Compound  Space group  Method  Result
YScAl$_2$N$_4$  P4mm  r2SCAN+D3(BJ)-ATM  directional harmonic mean hole mass ⟨1/m$_h$*⟩⁻¹ 0.385 m₀
Hf$_2$AgCu  P4/mmm  DFT (PBEsol)  ΔH$_f$ 0.0 eV per atom